Simulation summary

Ca2Pt7CuP3 (space group I-4m2); DFT (r2SCAN); Ca-site Vzz 0.48 ×10²¹ V/m²; EFG asymmetry parameter η at the Ca site 0.28; magnitude of the Ca quadrupole coupling constant 0.478 MHz; position of the highest-frequency peak in the calcium NQR spectrum 0.102 MHz; Cu-site Vzz 1.13 ×10²¹ V/m²; EFG asymmetry parameter η at the Cu site 0.00